{"formula": "δ-titanium(III) nitride", "case": "(100) surface", "xc": "r2SCAN+rVV10", "surface energy [J/m2]": 1.82}
{"formula": "orthorhombic BaCu3Al2", "sg": "Cmcm, no. 63", "case": "(530) surface", "xc": "r²SCAN", "surface energy [J/m2]": 1.01}
{"formula": "tetragonal Mo4Cr5", "sg": "I4/mmm, no. 139", "case": "(301) surface, no spin", "xc": "r²SCAN", "surface energy [J/m2]": 3.08}
{"formula": "cubic Hf3TaO", "sg": "Pm-3m, no. 221", "case": "(310) surface", "xc": "r²SCAN", "surface energy [J/m2]": 2.21}
{"formula": "hexagonal Y3In", "sg": "P63/mmc, no. 194", "case": "(20-21) surface", "xc": "GGA-PBEsol", "surface energy [J/m2]": 1.08}
{"formula": "orthorhombic AgPtAsS2", "sg": "Cmc21, no. 36", "case": "(111) surface", "xc": "r²SCAN", "surface energy [J/m2]": 0.68}
{"formula": "orthorhombic LuAsSe", "sg": "Pnma, no. 62", "case": "(100) surface", "xc": "r2SCAN+rVV10", "surface energy [J/m2]": 0.58}
{"formula": "orthorhombic Cs2TeO4 (caesium tellurate)", "sg": "Pnma, no. 62", "case": "(101) surface", "xc": "r2SCAN+rVV10", "surface energy [J/m2]": 0.31}
{"formula": "hexagonal CaHf3N4", "sg": "P63/mmc, no. 194", "case": "(10-11) surface", "xc": "GGA-PBEsol", "surface energy [J/m2]": 2.06}
{"formula": "monoclinic Ag8In7TcTe8Se8", "sg": "C2, no. 5", "case": "(100) surface", "xc": "r²SCAN", "surface energy [J/m2]": 0.39}
{"formula": "tetragonal Mg6AuIn3", "sg": "P4/mmm, no. 123", "case": "(001) surface", "xc": "r²SCAN", "surface energy [J/m2]": 0.75}
{"formula": "rhombohedral CdSn2As2", "sg": "R-3m, no. 166", "case": "(0001) surface", "xc": "r2SCAN+rVV10", "surface energy [J/m2]": 0.51}
{"formula": "tetragonal GeTe2 (germanium ditelluride)", "sg": "I-42d, no. 122", "case": "(001) surface", "xc": "r2SCAN+rVV10", "surface energy [J/m2]": 0.38}
{"formula": "monoclinic Hg12Cd11AuO24", "sg": "C2/m, no. 12", "case": "(10-1) surface", "xc": "r²SCAN", "surface energy [J/m2]": 0.62}
{"formula": "monoclinic Cu2CdIn2Se5", "sg": "Cm, no. 8", "case": "(312) surface", "xc": "r²SCAN", "surface energy [J/m2]": 0.41}
{"formula": "monoclinic PbCu2O2", "sg": "C2/c, no. 15", "case": "(021) surface", "xc": "r²SCAN", "surface energy [J/m2]": 0.63}
{"formula": "η6-Cu5Sn4", "case": "(100) surface", "xc": "r²SCAN", "surface energy [J/m2]": 0.79}
{"formula": "orthorhombic Pb23GeO24", "sg": "Amm2, no. 38", "case": "(102) surface", "xc": "r2SCAN+rVV10", "surface energy [J/m2]": 0.37}
{"formula": "monoclinic Li9SrPd3", "sg": "C2/m, no. 12", "case": "(11-2) surface", "xc": "r2SCAN+rVV10", "surface energy [J/m2]": 0.68}
{"formula": "AgPtO2", "sg": "P2/m", "case": "(101) surface", "xc": "r²SCAN", "surface energy [J/m2]": 1.16}
{"formula": "Ca16NiSi7O32", "sg": "P1", "case": "(010) surface", "xc": "r²SCAN", "surface energy [J/m2]": 0.99}
{"formula": "YMg2 Laves phase", "case": "(11-23) surface", "xc": "r²SCAN", "surface energy [J/m2]": 1.04}
{"formula": "tetragonal Ca4As2S", "sg": "I-42d, no. 122", "case": "(100) surface", "xc": "r²SCAN", "surface energy [J/m2]": 0.68}
{"formula": "monoclinic Cu7Ge3", "sg": "C2/m, no. 12", "case": "(11-2) surface", "xc": "r²SCAN", "surface energy [J/m2]": 0.84}
{"formula": "hexagonal PrNiSb", "sg": "P63/mmc, no. 194", "case": "(11-24) surface, no spin", "xc": "r²SCAN", "surface energy [J/m2]": 1.01}
{"formula": "trigonal SrCdSbH", "sg": "P3m1, no. 156", "case": "(11-20) surface", "xc": "r2SCAN+rVV10", "surface energy [J/m2]": 0.65}
{"formula": "monoclinic CuMg2Nb2O8", "sg": "C2/c, no. 15", "case": "(100) surface", "xc": "r²SCAN", "surface energy [J/m2]": 0.72}
{"formula": "CaRh2Si2", "sg": "I4/mmm", "case": "(103) surface", "xc": "r²SCAN", "surface energy [J/m2]": 1.44}
{"formula": "Pd6Ag2S", "sg": "Fm-3m", "case": "(110) surface", "xc": "r²SCAN", "surface energy [J/m2]": 1.26}
{"formula": "hexagonal Zr5SiSb3", "sg": "P63/mcm, no. 193", "case": "(11-20) surface", "xc": "r²SCAN", "surface energy [J/m2]": 1.37}
{"formula": "Bi7O5F11", "sg": "C2", "case": "(110) surface", "xc": "r²SCAN", "surface energy [J/m2]": 0.36}
{"formula": "monoclinic MnGe2Se4", "sg": "C2/m, no. 12", "case": "(001) surface", "xc": "r2SCAN+rVV10", "surface energy [J/m2]": 0.42}